DFT results

non-crystalline InGaZnO4 formed by cooling at 270 kelvin per picosecond, O atom (bonded to 1 In and 3 Zn; 3.61 Å from the defect) at an O vacancy (charge +2; the missing O was bonded to 1 In and 2 Zn; nearest metals Zn at 1.9 Å, Zn at 2.3 Å, In at 2.4 Å, Zn at 3.3 Å and In at 3.3 Å) by r²SCAN (remark: such values missed their lab check; a learned potential made the glass) -> C_Q (e²qQ/h) of ¹⁷O 2.01 MHz, asymmetry parameter η of the electric field gradient tensor 0.76
amorphous In-Ga mixed oxide with a molar In-to-Ga ratio of 3:1, O atom (bonded to 3 In; 1.91 Å from the defect) at an O vacancy holding two H (charge +2; as one H on metal and a hydroxyl; the missing O was bonded to 3 In; nearest metals In at 1.8 Å, In at 2.2 Å, In at 2.3 Å, In at 3.7 Å and In at 3.7 Å) by HSE06 on r2SCAN geometries (remark: such values missed their lab check; a learned potential made the glass) -> C_Q (e²qQ/h) of ¹⁷O 5.14 MHz
amorphous In-Ga mixed oxide with a molar In-to-Ga ratio of 1:1, O atom (bonded to 3 Ga; 3.03 Å from the defect) at an O vacancy holding one H (charge +1; as H on metal; the missing O was bonded to 1 In and 2 Ga; nearest metals Ga at 1.8 Å, Ga at 2.2 Å, In at 2.5 Å, Ga at 2.8 Å and In at 3.6 Å) by HSE06 on r2SCAN geometries (remark: such values missed their lab check; a learned potential made the glass) -> C_Q (e²qQ/h) of ¹⁷O 4.14 MHz
amorphous In-Ga-Zn oxide (In:Ga:Zn = 2:3:1), O atom (bonded to 1 In and 2 Ga; to 3 Ga without the defect; 3.26 Å from the defect) at interstitial H (charge -1; as a hydroxyl; nearest metals Zn at 2.5 Å, Ga at 2.5 Å, Ga at 2.6 Å, Ga at 2.8 Å and Ga at 3.2 Å) by LAK on r2SCAN geometries (remark: such values missed their lab check; a learned potential made the glass; metals trap two of the electrons, and in HSE06 such forms are almost never as stable as charge +1) -> C_Q (e²qQ/h) of ¹⁷O 4.70 MHz
a-In–Ga–Zn–O with cation ratio In:Ga:Zn = 1:3:2, O atom (bonded to 1 In and 2 Ga; 2.75 Å from the defect) at an O vacancy holding two H (charge 0; as two H on metals; the missing O was bonded to 2 Ga and 1 Zn; nearest metals Ga at 1.7 Å, Zn at 2.0 Å, Ga at 2.0 Å, Ga at 3.1 Å and In at 3.4 Å) by LAK on r2SCAN geometries (remark: such values missed their lab check; a learned potential made the glass) -> C_Q (e²qQ/h) of ¹⁷O 4.82 MHz
a-In–Ga–Zn–O with cation ratio In:Ga:Zn = 2:1:1, O atom (bonded to 3 In and 1 Ga at 1.93 to 2.26 Å), sample 6, generated by quenching, no defect introduced by r2SCAN with semicore states (remark: such values missed their lab check; a learned potential made the glass) -> C_Q (e²qQ/h) of ¹⁷O 1.70 MHz
amorphous In-Ga-Zn oxide (In:Ga:Zn = 3:1:1), O atom (bonded to 4 In; 3.12 Å from the defect) at an O vacancy holding two H (charge 0; as two H on metals; the missing O was bonded to 3 In; nearest metals In at 2.0 Å, In at 2.2 Å, In at 2.5 Å, Zn at 2.6 Å and In at 3.6 Å) by LAK on r2SCAN geometries (remark: such values missed their lab check; a learned potential made the glass) -> C_Q (e²qQ/h) of ¹⁷O 3.63 MHz
a-In–Ga–Zn–O with cation ratio In:Ga:Zn = 2:1:2, O atom (bonded to 1 In and 3 Zn; 3.81 Å from the defect) at an O vacancy holding one H (charge -1; as H on metal; the missing O was bonded to 2 In and 2 Zn; nearest metals In at 2.2 Å, In at 2.2 Å, Zn at 2.5 Å, Zn at 2.9 Å and Zn at 3.0 Å) by LAK on r2SCAN geometries (remark: such values missed their lab check; a learned potential made the glass; it may ionize in a larger cell; metals trap two of the electrons, and in HSE06 such forms are almost never as stable as charge +1; includes a lasting rearrangement of the glass) -> C_Q (e²qQ/h) of ¹⁷O 1.36 MHz
a-In–Ga–Zn–O with cation ratio In:Ga:Zn = 1:3:6, O atom (bonded to 1 Ga and 2 Zn; 3.27 Å from the defect) at an O vacancy (charge 0; the missing O was bonded to 1 Ga and 2 Zn; nearest metals Ga at 1.5 Å, Zn at 1.6 Å, Zn at 2.6 Å, Ga at 2.9 Å and Zn at 3.7 Å) by HSE06 on r2SCAN geometries (remark: such values missed their lab check; a learned potential made the glass; includes a lasting rearrangement of the glass) -> C_Q (e²qQ/h) of ¹⁷O 3.94 MHz
a-In–Ga–Zn–O with cation ratio In:Ga:Zn = 1:1:4, O atom (bonded to 1 In and 3 Zn; 3.90 Å from the defect) at interstitial H (charge -1; as H on metal; nearest metals In at 1.8 Å, In at 2.0 Å, Zn at 3.0 Å, Zn at 3.0 Å and Zn at 3.2 Å) by LAK on r2SCAN geometries (remark: such values missed their lab check; a learned potential made the glass; usually not the lowest form at this charge; includes a lasting rearrangement of the glass) -> C_Q (e²qQ/h) of ¹⁷O 2.35 MHz
a-In–Ga–Zn–O with cation ratio In:Ga:Zn = 1:2:1, O atom (bonded to 1 In, 1 Ga and 1 Zn; 2.97 Å from the defect) at interstitial H (charge -1; as H on metal; nearest metals Zn at 1.8 Å, In at 1.9 Å, Zn at 2.8 Å, Ga at 3.0 Å and Zn at 3.2 Å) by r²SCAN (remark: such values missed their lab check; a learned potential made the glass; usually not the lowest form at this charge; includes a lasting rearrangement of the glass) -> C_Q (e²qQ/h) of ¹⁷O 6.06 MHz, asymmetry parameter η of the electric field gradient tensor 0.50
amorphous In-Zn mixed oxide with a molar In-to-Zn ratio of 1:5, O atom (neighbours Zn at 1.90 Å (which has 4 O), Zn at 2.00 Å (4 O), Zn at 2.00 Å (3 O), In at 2.37 Å (6 O); 3.14 Å from the defect) at interstitial H (charge -1; as H on metal; nearest metals Zn at 1.7 Å, Zn at 1.9 Å, Zn at 2.3 Å, Zn at 2.6 Å and Zn at 3.1 Å) by r²SCAN (remark: such values missed their lab check; a learned potential made the glass; usually not the lowest form at this charge) -> C_Q (e²qQ/h) of ¹⁷O 5.50 MHz, asymmetry parameter η of the electric field gradient tensor 0.24
a-In–Ga–Zn–O with cation ratio In:Ga:Zn = 5:1:3, O atom (bonded to 1 In and 2 Ga; 2.98 Å from the defect) at an O vacancy holding one H (charge +1; as H on metal; the missing O was bonded to 2 In, 1 Ga and 1 Zn; nearest metals In at 2.0 Å, In at 2.2 Å, Zn at 2.5 Å, Ga at 2.8 Å and Zn at 3.6 Å) by HSE06 on r2SCAN geometries (remark: such values missed their lab check; a learned potential made the glass; the structure isn't a minimum in HSE06) -> C_Q (e²qQ/h) of ¹⁷O 5.31 MHz
a-In–Ga–Zn–O with cation ratio In:Ga:Zn = 5:1:6, O atom (bonded to 2 In, 1 Ga and 1 Zn; 2.84 Å from the defect) at an O vacancy holding one H (charge -1; as H on metal; the missing O was bonded to 1 In, 1 Ga and 1 Zn; nearest metals In at 1.7 Å, In at 2.0 Å, In at 2.3 Å, Zn at 2.3 Å and Zn at 3.7 Å) by LAK on r2SCAN geometries (remark: such values missed their lab check; a learned potential made the glass; the structure isn't a minimum in HSE06; metals trap two of the electrons, and in HSE06 such forms are almost never as stable as charge +1) -> C_Q (e²qQ/h) of ¹⁷O 2.99 MHz
amorphous Ga-Zn mixed oxide with a molar Ga-to-Zn ratio of 1:2, O atom (bonded to 3 Zn; 3.21 Å from the defect) at an O vacancy holding two H (charge 0; as two H on metals; the missing O was bonded to 1 Ga and 3 Zn; nearest metals Zn at 1.6 Å, Ga at 1.9 Å, Zn at 1.9 Å, Zn at 3.0 Å and Zn at 3.2 Å) by LAK on r2SCAN geometries (remark: such values missed their lab check; a learned potential made the glass) -> C_Q (e²qQ/h) of ¹⁷O 2.03 MHz
a-In–Ga–Zn–O with cation ratio In:Ga:Zn = 1:4:1, O atom (bonded to 1 In and 2 Ga; to 1 In and 3 Ga without the defect; 2.73 Å from the defect) at an O vacancy holding one H (charge +1; as H on metal; the missing O was bonded to 3 Ga; nearest metals Ga at 1.8 Å, Ga at 2.3 Å, Ga at 2.8 Å, Ga at 3.0 Å and Ga at 3.1 Å) by r²SCAN (remark: such values missed their lab check; a learned potential made the glass) -> C_Q (e²qQ/h) of ¹⁷O 2.67 MHz, asymmetry parameter η of the electric field gradient tensor 0.31
amorphous In-Ga mixed oxide with a molar In-to-Ga ratio of 2:1, O atom (bonded to 3 In and 1 Ga; 2.72 Å from the defect) at interstitial H (charge -1; as H on metal; nearest metals In at 1.9 Å, In at 2.0 Å, In at 2.4 Å, Ga at 2.7 Å and Ga at 3.2 Å) by r²SCAN (remark: such values missed their lab check; a learned potential made the glass; usually not the lowest form at this charge) -> C_Q (e²qQ/h) of ¹⁷O -3.49 MHz, asymmetry parameter η of the electric field gradient tensor 0.59
a-In–Ga–Zn–O with cation ratio In:Ga:Zn = 10:1:1, O atom (bonded to 2 In and 1 Ga; 2.87 Å from the defect) at interstitial H (charge -1; as H on metal; nearest metals In at 1.8 Å, In at 2.0 Å, Ga at 3.2 Å, In at 3.3 Å and Zn at 3.5 Å) by LAK on r2SCAN geometries (remark: such values missed their lab check; a learned potential made the glass; usually not the lowest form at this charge) -> C_Q (e²qQ/h) of ¹⁷O 3.61 MHz
amorphous In-Zn mixed oxide with a molar In-to-Zn ratio of 1:1, O atom (bonded to 4 In; 3.89 Å from the defect) at interstitial H (charge +1; as a hydroxyl; nearest metals Zn at 2.4 Å, Zn at 2.6 Å, In at 2.6 Å, In at 2.8 Å and In at 3.0 Å) by r²SCAN (remark: such values missed their lab check; a learned potential made the glass) -> C_Q (e²qQ/h) of ¹⁷O 3.22 MHz, asymmetry parameter η of the electric field gradient tensor 0.14
amorphous In2O3, O atom (bonded to 3 In at 2.11 to 2.14 Å), defect-free, quenched sample 1 by r2SCAN with semicore states (remark: such values missed their lab check; a learned potential made the glass) -> C_Q (e²qQ/h) of ¹⁷O 4.78 MHz
a-In–Ga–Zn–O with cation ratio In:Ga:Zn = 4:1:1, O atom (bonded to 3 In and 1 Zn; 3.89 Å from the defect) at interstitial H (charge -1; as H on metal; nearest metals In at 1.8 Å, In at 2.0 Å, In at 2.9 Å, In at 3.0 Å and Ga at 3.0 Å) by HSE06 on r2SCAN geometries (remark: such values missed their lab check; a learned potential made the glass; usually not the lowest form at this charge) -> C_Q (e²qQ/h) of ¹⁷O 2.04 MHz
amorphous Ga-Zn mixed oxide with a molar Ga-to-Zn ratio of 1:5, O atom (bonded to 1 Ga and 3 Zn; 3.07 Å from the defect) at interstitial H (charge -1; as H on metal; nearest metals Zn at 1.6 Å, Zn at 1.8 Å, Zn at 2.6 Å, Ga at 2.9 Å and Zn at 3.2 Å) by HSE06 on r2SCAN geometries (remark: such values missed their lab check; a learned potential made the glass; usually not the lowest form at this charge) -> C_Q (e²qQ/h) of ¹⁷O -3.13 MHz
a-In–Ga–Zn–O with cation ratio In:Ga:Zn = 3:1:2, O atom (bonded to 1 In, 1 Ga and 1 Zn; 2.71 Å from the defect) at an O vacancy holding one H (charge -1; as H on metal; the missing O was bonded to 1 In, 1 Ga and 2 Zn; nearest metals Zn at 1.9 Å, Ga at 1.9 Å, Zn at 2.4 Å, In at 3.2 Å and Ga at 3.4 Å) by r²SCAN (remark: such values missed their lab check; a learned potential made the glass; it may ionize in a larger cell; metals trap two of the electrons, and in HSE06 such forms are almost never as stable as charge +1) -> C_Q (e²qQ/h) of ¹⁷O 5.57 MHz, asymmetry parameter η of the electric field gradient tensor 0.45
amorphous In-Ga oxide (In:Ga = 1:2), O atom (bonded to 2 In and 2 Ga; 3.10 Å from the defect) at an O vacancy (charge +2; the missing O was bonded to 2 In and 1 Ga; nearest metals Ga at 2.1 Å, In at 2.4 Å, In at 2.7 Å, Ga at 3.0 Å and Ga at 3.4 Å) by LAK on r2SCAN geometries (remark: such values missed their lab check; a learned potential made the glass) -> C_Q (e²qQ/h) of ¹⁷O -2.09 MHz